According to r2SCAN meta-GGA, hexagonal Li2ZnMnO4 (No. 187) has a net moment of 0.38 μB/atom.

According to PET-OMat-S (machine-learned potential), orthorhombic PtNiGeSi (No. 31) ((001) in-plane biaxial strain of +2.4%, no out-of-plane cell relaxation) has an energy relative to the unstrained cell of 16.13 meV/atom and a mean in-plane stress, positive in tension of 6.919 GPa.

According to PBEsol+U, tetragonal NaCuO (No. 139) (-1.5% isotropic strain within the (100) plane) has a calculated band gap of 1.54 eV.

At the PET-OMat-S (machine-learned potential) level, monoclinic RuCo4Si10 (No. 12) (at 8 GPa) shows a volume of 12.6 Å³/atom.